ordered Ta0.5Nb0.5C (space group #123) | GGA-PBEsol (remark: without LO-TO splitting) | highest-frequency Γ mode without LO–TO splitting 612 cm⁻¹
BaSrAl8 (space group Cmmm), -1.6% uniaxial strain along [100] | SevenNet-0 (machine-learned potential) (remark: without LO-TO splitting) | highest-frequency Γ mode without LO–TO splitting 297 cm⁻¹
Al6P4SbAs (space group Cm) | GGA-PBEsol (remark: without LO-TO splitting) | highest-frequency Γ mode without LO–TO splitting 435 cm⁻¹
NiRu (space group #123), [001], [100] shear strain component = +3% | r²SCAN (remark: without LO-TO splitting) | highest-frequency Γ mode without LO–TO splitting 246 cm⁻¹
AlInGa4As6 (space group Cm), +3.6% biaxial strain in the (001) plane | GGA-PBEsol (remark: without LO-TO splitting) | highest-frequency Γ mode without LO–TO splitting 336 cm⁻¹
tin(II) sulfide (SnS), nanosheet, +3% equibiaxial in-plane strain | r²SCAN (remark: doubtful: it relaxed to a cell whose proportions differ from the given one's by over 8%; without LO-TO splitting) | highest-frequency Γ mode without LO–TO splitting 320 cm⁻¹
ordered LiTa0.5Nb0.5O3 (space group #83) | MACE-MPA-0 (machine-learned potential) (remark: without LO-TO splitting) | highest-frequency Γ mode without LO–TO splitting 873 cm⁻¹
BaSb2O6 (space group P-31m) | GGA-PBE (remark: without LO-TO splitting) | highest-frequency Γ mode without LO–TO splitting 616 cm⁻¹
MgAl2S4 (space group Fd-3m) | LDA (remark: without LO-TO splitting) | highest-frequency Γ mode without LO–TO splitting 435 cm⁻¹
Ge2Bi2Te5 (space group Cm) | MACE-MPA-0 (machine-learned potential) (remark: without LO-TO splitting) | highest-frequency Γ mode without LO–TO splitting 156 cm⁻¹
L12 Ag3Au | GGA-PBE (remark: without LO-TO splitting) | highest-frequency Γ mode without LO–TO splitting 154 cm⁻¹
Ga2LaO6Y (space group #123) | MACE-MPA-0 (machine-learned potential) (remark: without LO-TO splitting) | highest-frequency Γ mode without LO–TO splitting 717 cm⁻¹
Co2Pt2SnSb (space group R3m) | PET-OMat-S (machine-learned potential) (remark: without LO-TO splitting) | highest-frequency Γ mode without LO–TO splitting 181 cm⁻¹
rock-salt VO (space group Fm-3m) | GGA-PBE (remark: without LO-TO splitting) | highest-frequency Γ mode without LO–TO splitting 210 cm⁻¹
ordered TiVSi1.5Sn0.5 (space group #6) | PET-OMat-S (machine-learned potential) (remark: without LO-TO splitting) | highest-frequency Γ mode without LO–TO splitting 460 cm⁻¹
GeO6Zr2 (space group #5) | SevenNet-l3i5 (machine-learned potential) (remark: doubtful; without LO-TO splitting) | highest-frequency Γ mode without LO–TO splitting 942 cm⁻¹